First-principles data

According to DFT-HSE06, Rb2KNbO4 (space group I-42m) (remark: without LO-TO splitting) has a maximum zone-center phonon frequency (no LO-TO splitting) of 828 cm^-1.